1. trigonal Sn2Ni4Li3 (space group P-3m1): r2SCAN meta-GGA (remark: the magnetic order is undecided) maximum magnetic moment on an individual atom 0.14 μB, volume magnetization μ_0M 0.04 T, magnitude of the spin polarisation P at the Fermi energy 13 %, min(E_non-FM) − E_FM 1 meV per magnetic atom
2. triclinic SnCsSe3 (space group P-1): r2SCAN meta-GGA theoretical density 4.46 g cm⁻³, decomposition energy ΔE_d (compound minus competing phases) -19 meV per atom, E_coh per atom 3.12 eV/atom [measured: density 4.762 g/cm³ (triclinic, single crystal, X-ray density)]
3. tetragonal SnHgAg2S4 (space group I-42m): HSE06 hybrid DFT magnetic moment per atom 0.00 μB/atom
4. SbO(PO4) (space group C2/c): HSE06 hybrid DFT ΔE_f -1.83 eV/atom
5. Cu2BeSnTe4 (space group I-4), (110) surface: r2SCAN+rVV10 (remark: may be polar) surface energy per unit area 0.56 J/m^2
6. triclinic Sc6BiLa17O36 (space group P1): HSE06 hybrid DFT ΔE_f -3.47 eV/atom
7. orthorhombic Pt3La4Te (space group Cmcm): r2SCAN+rVV10 theoretical density 9.69 g cm⁻³, decomposition energy ΔE_d (compound minus competing phases) 54 meV per atom, E_coh per atom 6.06 eV/atom, electronic density of states at the Fermi level N(E_F) 0.70 per eV per atom
8. monoclinic Pb3Na2I8 (space group C2/m): HSE06 hybrid DFT calculated min. direct gap 3.39 eV
9. monoclinic Sm3SbO3 (space group C2/m): r2SCAN meta-GGA (remark: 4f moments left out) magnetic moment per atom 0.00 μB/atom
10. Sc3MnC4 (space group Immm), interstitial He: r2SCAN meta-GGA (remark: in a cell of 32 atoms) binding energy (BE) of one additional He atom -2.09 eV, change in cell volume induced by one extra helium atom 3.9 Å³
11. Ba8MnNb7O28 (space group Cm): r2SCAN meta-GGA theoretical density 4.22 g cm⁻³, decomposition energy ΔE_d (compound minus competing phases) 111 meV per atom, E_coh per atom 6.25 eV/atom
12. orthorhombic Pt3NiO6 (space group Cmmm): r2SCAN+U+rVV10 compression modulus 229 GPa
13. tetragonal Sn4CaTe5 (space group I4/mmm): G0W0@r2SCAN calculated E_g^G₀W₀ 0.63 eV
14. rhombohedral Tb2Cs3Br9 (space group R-3c), (01-12) facet: r2SCAN+rVV10 (remark: 4f levels left out) VBM depth below vacuum 7.16 eV
15. LiCuIn2Te4 (space group I-4): an optimally tuned hybrid (PBE-based) tuned short-range Fock exchange fraction α 32.5 %, position variance ⟨r²⟩ − ⟨r⟩² of the tuning Wannier function 3.11 Å²
16. tetragonal SnZn2GeP4 (space group I-4): HSE06 with spin-orbit coupling where it matters, at 300 K valence-band DOS effective mass m_d* from HSE06 0.87 m_0
17. orthorhombic calcium gallium sulfide (CaGa2S4) (space group Cccm): r2SCAN+rVV10 theoretical density 3.36 g cm⁻³, decomposition energy ΔE_d (compound minus competing phases) 19 meV per atom, E_coh per atom 4.24 eV/atom
18. monoclinic Tl3Te2S4 (space group C2/c): HSE06 with spin-orbit coupling calculated E_gap 0.00 eV
19. orthorhombic Ni3Nb (space group Pmmn), (100) facet, treated as non-magnetic: r2SCAN meta-GGA surface energy per unit area 2.38 J/m^2
20. rhombohedral nickel(II) perchlorate (Ni(ClO4)2) (space group R-3): r2SCAN+U exfoliation energy normalised by in-plane area 1.9 meV/Å²
21. rhombohedral aluminium arsenite (AlAsO3) (space group R-3): r2SCAN+rVV10 volume per atom 12.3 Å3/atom
22. PuNi3-type Ni3Y: r2SCAN meta-GGA ΔE_f -0.35 eV/atom
23. rhombohedral Ag3SrAs2 (space group R-3m): r2SCAN meta-GGA ΔE_f -0.37 eV/atom
24. orthorhombic MgSiN2 (space group Pna21): a fit to the RPA's screening (on r2SCAN's bands) inverse range of the dielectric screening 1.40 Å⁻¹
25. Zn2Ta2O7 (space group C2/m): r2SCAN+rVV10 ΔE_f -2.50 eV/atom
26. rhombohedral NiGeB2O6 (space group R-3): r2SCAN+U (remark: the magnetic order is undecided) magnetic moment per atom 0.20 μB/atom
27. 1T-ZrTe2 (space group P-3m1), (0001) surface: r2SCAN+D4 surface energy per unit area 0.13 J/m^2
28. monoclinic Al2Ca5Si3O14 (space group C2/c): r2SCAN meta-GGA calculated min. direct gap 5.57 eV
29. tetragonal In2GeSe (space group I-42d): HSEsol magnetic moment per atom 0.00 μB/atom
30. rhombohedral strontium cyanate (SrC2O2N2) (space group R3c): HSE06 hybrid DFT calculated E_gap 5.38 eV
31. hexagonal Ti5Si3C (space group P6_3/mcm), (10-12) facet: r2SCAN meta-GGA surface energy per unit area 2.21 J/m^2
32. orthorhombic beryllium chromite (BeCr2O4) (space group Pnma), (121) facet: r2SCAN+U surface energy per unit area 2.06 J/m^2